monoclinic RbCsI2O6 in Pm, using the CsKI2O6 cell parameters | HSE06 hybrid DFT | average nearest-neighbor distance ⟨dNN⟩ 2.067 Å | ⟨d⟩ from the Rb site to its 12 NNs 3.283 Å
monoclinic europium tantalum sulfide (EuTaS4) in C2/c | SevenNet-0 (machine-learned potential) | incompressibility 41 GPa
rhombohedral NiBaC2O6 in R-3m | PBEsol+DMFT (remark: not the ground state) | largest persistent d-electron local moment in the paramagnet 1.869 μB | maximum instantaneous local moment of a d shell 1.903 μB
tetragonal iron nitride (Fe3N2) in I4/mmm, collinear AFM, moments changing sign from one (100) plane to the next | PBEsol+SOC (remark: doubtful: it includes the strain energy of another functional's geometry) | energy difference E − E(FM start) 24.62 meV per Fe atom